Calculated properties

crystal, space group, system, functional, remark, result
"amorphous mixed oxide of indium, gallium and zinc in the atomic proportions 1:1:2", -, "H atom (neighbours Zn at 1.58 Å (which has 3 O), In at 2.14 Å (5 O); nearest O at 2.38 and 2.67 Å) at an O vacancy holding one H (charge -1; as H on metal; the missing O was bonded to 1 In and 2 Zn; nearest metals Zn at 1.6 Å, Zn at 1.9 Å, In at 2.0 Å, Zn at 3.0 Å and Zn at 3.1 Å)", DFT-r2SCAN, "such values missed their lab check, which had only other elements; a learned potential made the glass; it may ionize in a larger cell; metals trap two of the electrons, and in HSE06 such forms are almost never as stable as charge +1", quadrupole coupling C_Q of ²H 0.075 MHz; field-gradient asymmetry η 0.06
TiN(100) (clean surface), -, "reaction Hf(NMe2)4 → C8H23HfN4* + H* (by C-H scission, on the surface's metal atoms; Hf(NMe2)4 = tetrakis(dimethylamido)hafnium) at a full inhibitor layer of butylphosphonic acid (bound by BuPO3H2 → PC4H10O3* + ½ H2; 5.6 per nm²), less one molecule per cell,, 1.78 nm² cell", r2SCAN+rVV10, "not checked against measurements; from a constrained structure, not a true saddle", "transition-state energy (relative to the separated reactants) 3.01 eV; activation barrier (from the adsorbed state) 3.60 eV; shift of the transition-state energy by the inhibitor (inhibited less uninhibited surface, each at its best site) 5.07 eV"
low-density amorphous InGaZnO4 (5.24 g/cm³), -, "O atom (bonded to 2 In and 2 Zn; 2.69 Å from the defect) at interstitial H (charge -1; as H on metal; nearest metals Ga at 1.6 Å, Zn at 1.8 Å, Ga at 3.0 Å, Zn at 3.2 Å and Ga at 3.3 Å)", DFT-r2SCAN, such values missed their lab check; a learned potential made the glass; usually not the lowest form at this charge, quadrupole coupling C_Q of ¹⁷O -2.51 MHz; field-gradient asymmetry η 0.63
gas-phase reaction CH3NHCH2CH2N(CH3)CH3 → CH3N(CH3)CH2CH2NCH2 + H2, -, -, ωB97M-V//PBE0-D3(BJ), this method missed its lab check on main-group barriers, activation enthalpy at 298 K (one step) 292.0 kJ/mol
zinc-blende GaAs, F-43m, "Ti on Ga's site, charge +1", DFT-PBEsol, "from a small supercell, whose images affect the defect strongly", distance from Ti to As (the 4 nearest As) 2.46 Å; stretching force constant between Ti and As (the 4 nearest As) 7.3 eV/Å²
amorphous In-Ga-O with In:Ga = 3:1, -, "O atom (bonded to 2 In and 1 Ga; 3.63 Å from the defect) at interstitial H (charge +1; as a hydroxyl; nearest metals In at 2.5 Å, In at 2.7 Å, In at 2.7 Å, In at 2.9 Å and In at 3.0 Å)", HSE06 on r2SCAN geometries, such values missed their lab check; a learned potential made the glass; includes a lasting rearrangement of the glass, quadrupole coupling C_Q of ¹⁷O 5.59 MHz
CH3CH2O adsorbed on the Mo (110) facet, -, -, rev-vdW-DF2, -, net Bader charge on the adsorbate -0.62 e; work function change on adsorption (one adsorbate per 1.12 nm²) -0.60 eV; highest harmonic wavenumber of the adsorbate 3011 cm-1
h-BN, P63/mmc, "H_i–V_B complex, at the measured lattice, charge -1, spin 1/2, about C2v symmetry, nucleus: B with 3 N at 1.39 to 1.47 Å, 1.39 Å from the atom with the most spin, mean of 2 alike", DFT-HSE06, -, quadrupole coupling eQVzz/h of ¹¹B 3.60 MHz; field-gradient asymmetry η 0.33; net spin on the atom (in its Voronoi cell) -0.005 electrons; net s spin on the atom (in its PAW sphere) -0.002 electrons; net p spin on the atom (in its PAW sphere) -0.008 electrons
first intermediate on the aqueous Si–N cleavage pathway for HF-assisted water attack on the silicon nitride cluster SiF3-NHSiH3, -, "3 further explicit waters, etchant at 1 mol/L, associative path; at this point: adduct", B3LYP-D4/C-PCM, -, Si-N distance (bond to the leaving group) 1.728 Å; Si-O distance (new bond) 1.747 Å; angle between the new bond and the bond to the leaving group 120 degrees
Si–Si bond rupture on H₂O attack in aqueous medium (silicon represented by the cluster Si(SiH3)2(OH)–SiH3), -, "6 further explicit waters, in pure water, associative path", PBE0-D3(BJ)/SMD//B3LYP-D4, this method missed its lab check, "Gibbs energy of the reactant complex relative to the separated reactants (25 °C) 8.6 kJ/mol; Gibbs energy of the first transition state relative to the separated reactants (Si-O forms and 2 H transfers, 25 °C) 84.5 kJ/mol; Gibbs energy of the first intermediate relative to the separated reactants (adduct, 25 °C) 81.4 kJ/mol; Gibbs energy of the second transition state relative to the separated reactants (Si-Si breaks and H transfer, 25 °C) 87.7 kJ/mol; Gibbs energy of the second intermediate relative to the separated reactants (with the bond broken and a new group on the center, 25 °C) 78.6 kJ/mol; Gibbs energy of the product complex relative to the separated reactants (25 °C) -55.6 kJ/mol"
removal of the CH3C(O)CC(CH3)O ligand from adsorbed Ir(CH3C(O)CC(CH3)O) on Ir(111) to form Ir* + CH3C(O)CC(CH3)O*, -, -, rev-vdW-DF2, this method puts whole depositions too far uphill, reaction energy (each species adsorbed separately) 0.32 eV
Au monomer on bare TiC(100), -, unreacted with the surface, r2SCAN+rVV10, this method missed its lab check, binding energy against the free atom (positive if bound) 2.44 eV